{"formula": "non-crystalline SiO2 having 1.4 free OH groups per nm² of surface", "case": "one impact of a neutral 50 eV Ar atom, angle of incidence 75° (normal = 0°), 1.09 Å from O 0.7 Å below the top and 0.87 Å from Si 1.7 Å below the top, 0 K, depth below the topmost host atom, negative for positions above it", "xc": "r²SCAN molecular dynamics", "remark": "the total energy wasn't well conserved; one trajectory, not a mean; a learned potential made the glass", "total kinetic energy of the slab atoms after 0.8 fs [eV]": 0.00, "total kinetic energy of the slab atoms after 5 fs [eV]": 0.00, "total kinetic energy of the slab atoms after 9.2 fs [eV]": 0.00, "total kinetic energy of the slab atoms after 13.4 fs [eV]": 0.01, "total kinetic energy of the slab atoms after 17.6 fs [eV]": 0.01, "total kinetic energy of the slab atoms after 21.7 fs [eV]": 0.01}
{"formula": "clean (110) surface of molybdenum", "case": "one impact of a neutral 25 eV Kr atom, normal incidence, impact parameters 0.87 Å to top-layer Mo and 0.84 Å to Mo at depth 2.1 Å, slab at 0 K, depth measured from the topmost host atom, positive inward", "xc": "r²SCAN molecular dynamics", "remark": "one trajectory, not a mean", "total kinetic energy of the slab atoms after 51.2 fs [eV]": 11.94, "total kinetic energy of the slab atoms after 77 fs [eV]": 12.31, "total kinetic energy of the slab atoms after 104.4 fs [eV]": 9.65, "total kinetic energy of the slab atoms after 130.3 fs [eV]": 5.86, "total kinetic energy of the slab atoms after 179.2 fs [eV]": 5.27, "total kinetic energy of the slab atoms after 203.5 fs [eV]": 6.15}
{"formula": "WS2 monolayer", "case": "one impact of a neutral 15 eV Ar atom, perpendicular impact aimed 0.49 Å off the topmost S and 1.42 Å off W 1.6 Å under the top, slab held at 0 K, depths counted downward from the highest host atom, negative above it", "xc": "r²SCAN molecular dynamics", "remark": "one trajectory, not a mean", "total kinetic energy of the slab atoms after 1.3 fs [eV]": 0.00, "total kinetic energy of the slab atoms after 8.9 fs [eV]": 0.00, "total kinetic energy of the slab atoms after 16.7 fs [eV]": 0.03, "total kinetic energy of the slab atoms after 25.1 fs [eV]": 0.77, "total kinetic energy of the slab atoms after 29.3 fs [eV]": 2.22, "total kinetic energy of the slab atoms after 42.4 fs [eV]": 2.94}
{"formula": "initially bare monoclinic HfO2(-111), after adding 5.3 HF per nm²", "case": "one impact of a neutral 25 eV Ar atom, incident along the normal, on a line that passes 1.68 Å from H 0.8 Å below the top and 1.51 Å from O 1.7 Å below the top, slab at 0 K, depths below the host's highest atom, negative above it", "xc": "r²SCAN molecular dynamics", "remark": "the total energy wasn't well conserved; one trajectory, not a mean", "total kinetic energy of the slab atoms after 40.2 fs [eV]": 10.64, "total kinetic energy of the slab atoms after 49.2 fs [eV]": 9.09, "total kinetic energy of the slab atoms after 58.2 fs [eV]": 7.57, "total kinetic energy of the slab atoms after 67.2 fs [eV]": 6.55, "total kinetic energy of the slab atoms after 85.2 fs [eV]": 5.75, "total kinetic energy of the slab atoms after 94.2 fs [eV]": 5.00}